When an arsenic-on-boron antisite defect (AsB) in c-BAs (net spin 0 μB at charge +2 and 1 μB at charge +1) is calculated with HSE06, the total mass-weighted distortion ΔQ (+2/+1) is 0.77 amu^½ Å and the maximum atomic displacement between charge states +2 and +1 is 0.04 angstrom. When interstitial O near the interface of amorphous Al2O3 on amorphous InGa3Zn2O8 (0.8 Å into the amorphous InGa3Zn2O8 from interface 1, bonded to 1 O + 1 Zn at charge +1, bonded to 1 Al + 1 Ga + 1 Zn at charge -2) is calculated with HSE06 (remark: one site in one model; the glass itself may hold the carrier; includes a wider rearrangement of the stack; the defect moves or rebonds away from this site; not converged with the cell's size; its depth differs with its charge; this method missed its lab check; includes rebonding), the mass-weighted distortion ΔQ (0/-2) is 14.2 amu^½ Å. We ran HSE06 on aluminum vacancy near the Al2O3/Al0.25Ga0.75N(0001) interface (3.4 Å into the Al0.25Ga0.75N from interface 1, the Ga face, (0001), of Al0.25Ga0.75N against Al2O3, at a site bonded to 4 N) (remark: one site in one model; the defect moves or rebonds away from this site; a broken-symmetry spin state; this method missed its lab check; includes rebonding) and found that its mass-weighted distortion ΔQ (+3/+1) is 12.1 amu^½ Å. We ran r2SCAN on an indium-on-phosphorus antisite defect (InP) in cubic InP (space group F-43m) (net spin 2 μB at charge 0 and 1 μB at charge -1) and found that its total mass-weighted distortion ΔQ (0/-1) is 3.28 amu^½ Å and its maximum atomic displacement between charge states 0 and -1 is 0.16 angstrom. When the vacancy-chlorine pair (VSi–ClC) in 4H-SiC (space group P63mc) (on the hexagonal site of C and the quasi-cubic site of Si, net spin 2 μB at charge +1 and 1 μB at charge 0) is calculated with HISS (remark: the spin is unsure), the total mass-weighted distortion ΔQ (+1/0) is 0.85 amu^½ Å and the maximum atomic displacement between charge states +1 and 0 is 0.08 angstrom. We ran DD-r2SCAN on silver replacing zirconium (AgZr) in m-ZrO2 (net spin 1 μB at charge 0 and 0 μB at charge -1) (remark: one charge is never the lowest (negative U); the same atoms are lower as another defect) and found that its total mass-weighted distortion ΔQ (0/-1) is 2.77 amu^½ Å and its maximum atomic displacement between charge states 0 and -1 is 0.18 angstrom. We ran HISS on cobalt replacing lanthanum (CoLa) in A-type La2O3 (net spin 3 μB at charge -1 and 2 μB at charge -2, in a metastable form at charge -2) (remark: it has rearranged away from the named sites) and found that its total mass-weighted distortion ΔQ (-1/-2) is 6.86 amu^½ Å and its maximum atomic displacement between charge states -1 and -2 is 0.77 angstrom. We ran DD-r2SCAN on arsenic replacing aluminum (AsAl) in α-Al2O3 (space group R-3c) (net spin 1 μB at charge -3 and 0 μB at charge -4, in a metastable form at charge -4) (remark: one charge is never the lowest (negative U); an unsure charge correction) and found that its total mass-weighted distortion ΔQ (-3/-4) is 3.10 amu^½ Å and its maximum atomic displacement between charge states -3 and -4 is 0.24 angstrom. We ran HSE06 on iron replacing hafnium (FeHf) in ordered Hf0.5Zr0.5O2 (space group Pc) (net spin 4 μB at charge +2 and 5 μB at charge +1, in a metastable form at charge +1) (remark: the same atoms are lower as another defect) and found that its total mass-weighted distortion ΔQ (+2/+1) is 2.86 amu^½ Å and its maximum atomic displacement between charge states +2 and +1 is 0.25 angstrom. We ran DD-r2SCAN on the lithium-aluminum pair (LiGa–AlGa) in wurtzite GaN (space group P63mc) (net spin 1 μB at charge -1 and 0 μB at charge -2) and found that its total mass-weighted distortion ΔQ (-1/-2) is 1.83 amu^½ Å and its maximum atomic displacement between charge states -1 and -2 is 0.25 angstrom. We ran HSE06 on Zn_Si near the a-SiO2/a-InGaZnO4 interface (model 2) (1.6 Å into the amorphous SiO2 from interface 2, at a site bonded to 4 O) (remark: one site in one model; includes a wider rearrangement of the stack; involves a charge at which the stack's own anions bond to each other; not converged with the cell's size; this method missed its lab check; includes rebonding) and found that its mass-weighted distortion ΔQ (+1/-2) is 30.4 amu^½ Å. We ran HSE06 on interstitial O near the interface of Al2O3 on Ga-terminated GaAs(001) (0.5 Å into the GaAs from interface 2, the lower cation-terminated (001) face of GaAs against Al2O3, bonded to 1 As + 1 Ga at charge 0, bonded to 1 Al + 2 Ga at charge -2) (remark: one site in one model; one charge is only metastable; its depth differs with its charge; this method missed its lab check; includes rebonding) and found that its mass-weighted distortion ΔQ (0/-1) is 14.9 amu^½ Å. We ran HSE06 on the aluminum-aluminum pair (AlGe–AlGe) in diamond-cubic Ge (net spin 0 μB at charge 0 and 1 μB at charge -1) (remark: the pair isn't bound at some charges; one charge would lose its carrier to a band) and found that its total mass-weighted distortion ΔQ (0/-1) is 1.33 amu^½ Å and its maximum atomic displacement between charge states 0 and -1 is 0.08 angstrom. We ran HSE06 on a regular Hf atom (as a self-trapping site) near the interface of amorphous HfO2 on amorphous In3GaZn2O8 (2.4 Å into the amorphous HfO2 from interface 1, at a site bonded to 6 O) (remark: one site in one model; the glass itself may hold the carrier; includes a wider rearrangement of the stack; involves a charge at which the stack's own anions bond to each other; not converged with the cell's size; this method missed its lab check; includes rebonding) and found that its mass-weighted distortion ΔQ (+2/0) is 15.0 amu^½ Å. When nitrogen replacing oxygen (NO) in anatase TiO2 (space group I41/amd) (net spin 1 μB at charge +6 and 0 μB at charge +5, in a metastable form at charge +6) is calculated with DD-r2SCAN (remark: it has rearranged away from the named sites; one charge is never the lowest (negative U); an unsure charge correction), the total mass-weighted distortion ΔQ (+6/+5) is 2.28 amu^½ Å and the maximum atomic displacement between charge states +6 and +5 is 0.18 angstrom. We ran HSE06 on interstitial oxygen near the SiO2-on-Si0.5Ge0.5(001) interface, Si0.5Ge0.5 strained to Si (2.4 Å into the amorphous SiO2 from interface 1, bonded to 2 Si at charge 0, bonded to 2 Si at charge -2) (remark: one site in one model; one charge is only metastable; includes a wider rearrangement of the stack; the defect moves or rebonds away from this site; not converged with the cell's size; its depth differs with its charge; this method missed its lab check; includes rebonding) and found that its mass-weighted distortion ΔQ (0/-2) is 16.8 amu^½ Å.